First-principles data

According to PET-OMat-S (machine-learned potential), Au2CdSiTe4 in I-4 (remark: without LO-TO splitting) has a highest-frequency Γ mode without LO–TO splitting of 298 1/cm. According to DFT-r2SCAN, Mg2Sc2MoWO8 in C2/m (+1.5% uniaxial strain along [010], other dimensions held) (remark: not the ground state; without LO-TO splitting) has a highest-frequency Γ mode without LO–TO splitting of 645 1/cm.